According to r²SCAN-D4//ωB97X-D3(BJ), gaseous IrCp(thf) (name: (cyclopentadienyl)(tetrahydrofuran)iridium) (remark: a ground state's spin is unsure) has an electronic energy difference (singlet minus triplet) of 0.20 eV.
According to PBEsol + Boltzmann transport with a constant mean free path, A15 V<sub>3</sub>Ir (r2SCAN-optimized geometry) (remark: not checked against measurements) has a transverse ordinary magnetoresistance Δρ/ρ<sub>0</sub> (three-axis mean, B × mean free path = 100 T·nm) of 1.4 %, a transverse ordinary magnetoresistance Δρ/ρ<sub>0</sub> (three-axis mean, B × mean free path = 1000 T·nm) of 44 %, a longitudinal orbital magnetoresistance Δρ/ρ at Bℓ = 100 T nm, averaged over three axes of 0.37 % and a longitudinal orbital magnetoresistance Δρ/ρ at Bℓ = 1000 T nm, averaged over three axes of 5.4 %.